Computed values

crystal & system & theory & remark & result \\
\hline
interstitial O near the interface of SiO$_2$ on Si$_{0.75}$Ge$_{0.25}$(001) strained to Si & 1.8 Å into the Si$_{0.75}$Ge$_{0.25}$ from interface 1, 2 Si neighbours at charge 0, 2 Si at charge -2 & HISS & one site in one model; one charge is only metastable; its rebonding leaves an atom further out short of a bond; the defect moves or rebonds away from this site; its depth differs with its charge; the same calculation in HSE06 missed its lab check & defect transition level (0/-1) above E$_V$ of Si$_{0.75}$Ge$_{0.25}$ 4.26 eV \\
N on Si's site near the interface of pseudomorphic Si0.75Ge0.25 on Si(001) & 3.1 Å deep in Si$_{0.75}$Ge$_{0.25}$, measured from interface 1 & TASK & one site in one model; the same calculation in HSE06 missed its lab check & defect transition level (0/-1) above E$_V$ of Si$_{0.75}$Ge$_{0.25}$ 0.51 eV \\
Si vacancy near the interface of HfO$_2$/SiO$_2$ on Si$_{0.75}$Ge$_{0.25}$(001) pseudomorphically strained to Si & interface 4, lower (001) surface of Si$_{0.75}$Ge$_{0.25}$ adjoining SiO$_2$: site 3.1 Å within Si$_{0.75}$Ge$_{0.25}$, bonded to 2 Ge + 2 Si & DFT (r2SCAN) & one site in one model; one charge is only metastable; a nearby site is lower; a lower state of another sort isn't counted; not converged with the cell's size; the same calculation in HSE06 missed its lab check & defect transition level (+1/0) above E$_V$ of Si$_{0.75}$Ge$_{0.25}$ -0.10 eV \\